Compound; Symmetry; Functional; Remark; Result
CaMg2Cu2Si2; R-3m; r2SCAN; -; "absorption of a small sphere in water (400 to 700 nm) 9.6 μm²/μm³; absorption of a small sphere in water (700 to 1350 nm) 6.0 μm²/μm³"
C18H14ClNO4; P-1; HSE06; -; calculated band gap 4.21 eV
Nb4Fe2N; Fd-3m; r2SCAN; metallic, and in good metals electrons carry most of the heat; "bulk over shear modulus 1.92; longitudinal sound speed 6.57 km/s; transverse sound speed 3.64 km/s; mean sound speed 4.06 km/s; Debye temperature 498 K; minimum lattice thermal conductivity 1.3 W/(m K)"
Sr2CeTi2O7; I4/mmm; r²SCAN+U; -; "electrons per atom (filled shells, Ce 5d) 1.1; band centre from the Fermi level (filled shells, Ce 5d) -6.15 eV; electrons per atom (filled shells, Ce 4f) 1.2; band centre from the Fermi level (filled shells, Ce 4f) -2.00 eV; electrons per atom (filled shells, Ti 3d) 2.0; band centre from the Fermi level (filled shells, Ti 3d) -5.55 eV"
Sr2UAmO6; P2_1/c; HSE06; -; "sizes of the largest moments within atomic spheres (Am) 5.39 μB; sizes of the largest moments within atomic spheres (U) 0.90 μB"
half-Heusler TmAuSn; -; r2SCAN; -; "shear modulus 49.8 GPa; Young's modulus 127 GPa; Poisson ratio 0.28; density 11.1 g/cm³; hydrostatic bulk modulus 94.7 GPa; universal anisotropy index 0.11"
VFeB4; P6/mmm; r2SCAN; metallic, and in good metals electrons carry most of the heat; "bulk over shear modulus 1.40; longitudinal sound speed 9.11 km/s; transverse sound speed 5.51 km/s; mean sound speed 6.09 km/s; Debye temperature 919 K; minimum lattice thermal conductivity 2.9 W/(m K)"
NiAuAs2; P-3m1; r2SCAN; -; volume 17.0 Å³/atom
Tb2CuGe4O12; P-1; r²SCAN shifted to the HSE06 gap; -; "refractive index at 589 nm (at 35° from b) 1.71; refractive index at 589 nm (at 21° from c) 1.78; refractive index at 589 nm (at 51° from a) 1.79"
Ba2CaGa; P4/mmm; r2SCAN; -; "elastic constant (C11) 34.1 GPa; elastic constant (C12) 9.2 GPa; elastic constant (C13) 11.2 GPa; elastic constant (C33) 20.4 GPa; elastic constant (C44) 12.8 GPa; elastic constant (C66) 13.6 GPa"
CsBaMn2I8; P-3; r²SCAN+U+rVV10; -; "sizes of spin moments (with spin-orbit coupling, Mn) 4.42 μB; net spin moment (with spin-orbit coupling) 9.06 μB per formula unit"
C15H17NO3; P21; r²SCAN+rVV10 shifted to the HSE06 gap; -; "refractive index at 589 nm (nearly perpendicular to the ab plane) 1.65; refractive index at 589 nm (along b) 1.68; refractive index at 589 nm (at 9° from a) 1.77"